DFT results

HgS [P63mc]; DFT (LDA); formation energy from the elements -0.29 eV/atom; vs observed: HgS (P3121): formation enthalpy -58.2 kJ/mol (298 K, red form)
In₂Ga₄P₃As₃ [P1]; HSE06@PBE; calculated largest spacing between adjacent energy levels near the Fermi level 1.483 eV; calculated energy gap between occupied and unoccupied states 1.483 eV
(110)-oriented zinc-blende AlN surface, thickness t = 10.8 Å; PET-OMAD-S (machine-learned potential); surface energy σ 2.36 J/m²
BaCa₂As₂ [Cmc2₁]; RPBE; electron band mass 0.36 m_0